Calculated properties

[DFT (r2SCAN)] low-density amorphous InGaZnO4 (5.24 g/cm³), Zn atom (neighbours O at 1.93, 1.95 and 1.99 Å; H at 1.72 Å; nearest metal Zn at 2.85 Å; 1.72 Å from the defect) at an O vacancy holding one H (charge -1; as H on metal; the missing O was bonded to 2 In and 2 Zn; nearest metals Zn at 2.1 Å, In at 2.2 Å, In at 2.3 Å, Zn at 2.3 Å and Ga at 3.4 Å) (remark: not checked against measurements; a learned potential made the glass; it may ionize in a larger cell; metals trap two of the electrons, and in HSE06 such forms are almost never as stable as charge +1; without the cell's charged background, about 0.2 eV higher per unit of positive charge; with the core hole its sign may differ): Zn 1s binding energy shift in the initial-state approximation, relative to the Zn mean in the pristine film = 0.24 eV, initial-state Zn 1s core-level binding energy shift relative to the same atom in the defect-free structure = 0.59 eV